First-principles data

r2SCAN run on TaCo₂Zn (Fm3̄m) finished: Ta 5d orbital occupancy per atom = 4.3, centre of gravity of the occupied Ta 5d states with respect to the Fermi energy = -3.11 eV, Co 3d orbital occupancy per atom = 7.9, centre of gravity of the occupied Co 3d states with respect to the Fermi energy = -2.55 eV, Zn 3d orbital occupancy per atom = 9.9, centre of gravity of the occupied Zn 3d states with respect to the Fermi energy = -7.44 eV